First-principles data

GeTiO4 in Cmmm by RPA@r2SCAN → heat of formation -2.5 eV atom⁻¹
CuGa3As2Se2 in P-4m2 by r2SCAN+D4 → heat of formation -0.5 eV atom⁻¹
Mn4CN in Fdd2 by DFT (PBEsol) (remark: doubtful: it includes the strain energy of another functional's geometry) → heat of formation -0.3 eV atom⁻¹
Ta4Pd5Au in Cmmm by DFT (PBEsol) → heat of formation -0.3 eV atom⁻¹
Mg2YAu2 in I4/mmm by hybrid DFT (HSE06) → heat of formation -0.6 eV atom⁻¹
ordered In0.5Al0.25Ga0.25S in I-42m by DFT (r2SCAN) → heat of formation -0.8 eV atom⁻¹
ordered TiSi0.5Ge0.5 in P2/m by optB88-vdW (remark: doubtful: it includes the strain energy of another functional's geometry) → heat of formation -0.4 eV atom⁻¹
InNbF6 in Fm-3m by DFT (r2SCAN) → heat of formation -3.0 eV atom⁻¹
Ca3Al4Zn2 in P-62m by DFT (r2SCAN) → heat of formation -0.3 eV atom⁻¹
Ti3Au2Ga in P4/mmm by DFT (PBEsol) → heat of formation -0.5 eV atom⁻¹
AgCuF6 in R-3 by DFT (PBEsol) → heat of formation -1.2 eV atom⁻¹
wurtzite beryllium sulphide by rVV10 → heat of formation -1.2 eV atom⁻¹ [experiment: BeS (zincblende, F-43m): formation enthalpy = -56 kcal/mol (298.15 K, solution calorimetry)]
YSi2Ge2 in P-3m1 by DFT-LDA (remark: doubtful: it includes the strain energy of another functional's geometry) → heat of formation -0.2 eV atom⁻¹
double perovskite Cs2NaInBr6 by MACE-MPA-0 (machine-learned potential) → heat of formation -1.6 eV atom⁻¹
HfCu3Se2S2 in Cmm2 by PET-MAD-S 1.6 (machine-learned potential) → heat of formation -0.7 eV atom⁻¹
AgZnAsSe4 in I-4 by DFT (PBEsol) → heat of formation -0.2 eV atom⁻¹
ordered Ge0.25Si0.75C in P-4m2 by mBEEF → heat of formation -0.2 eV atom⁻¹
YSc3C2 in R-3m by MS-B86bl → heat of formation -0.5 eV atom⁻¹
Nb3Mo3Al2 in Pmm2 by MACE-MPA-0 (machine-learned potential) → heat of formation -0.2 eV atom⁻¹
AlNiP in P-6m2 by DFT (PBEsol) → heat of formation -0.4 eV atom⁻¹
Ga5PAsSb3 in Imm2 by DFT-LDA (remark: doubtful: it includes the strain energy of another functional's geometry) → heat of formation -0.2 eV atom⁻¹
Ca2HgZnS4 in R3m by PET-MAD-S 1.6 (machine-learned potential) → heat of formation -1.3 eV atom⁻¹
SrAg2Al3 in P6/mmm by BEEF-vdW → heat of formation -0.2 eV atom⁻¹
Ni4Mg2In5Sn in P-42m by vdW-DF-cx → heat of formation -0.1 eV atom⁻¹
Cd6ZnS2Se5 in R3m by r2SCAN+SOC (remark: doubtful: it includes the strain energy of another functional's geometry) → heat of formation -0.8 eV atom⁻¹
BaMgLa2O5 in Immm by r2SCAN+D3(BJ)-ATM → heat of formation -3.4 eV atom⁻¹
Mg4IrPdIn2 in P-6m2 by DFT (r2SCAN) → heat of formation -0.4 eV atom⁻¹
Ti3Ir2Pd in P4/mmm by SevenNet-0 (machine-learned potential) → heat of formation -0.8 eV atom⁻¹
In3Al2PAs4 in R3m by LAK (remark: doubtful: it includes the strain energy of another functional's geometry) → heat of formation -0.5 eV atom⁻¹
ordered HgS0.6Te0.4 in R3m by AM05 (remark: doubtful: it includes the strain energy of another functional's geometry) → heat of formation -0.1 eV atom⁻¹
CdAt2 in I-42d by DFT (PBEsol) → heat of formation -0.6 eV atom⁻¹
ScAlTa2O8 in Cmmm by DFT (r2SCAN) → heat of formation -3.3 eV atom⁻¹